Simulation summary

Within PBEsol, Ti_Ge in germanium (neutral charge state) (remark: from a small supercell, whose images affect the defect strongly; the host's gap nearly or wholly closes in this functional) is found to have a stretching force constant between Ti and Ge (the 4 nearest Ge) of 7.3 eV/Å².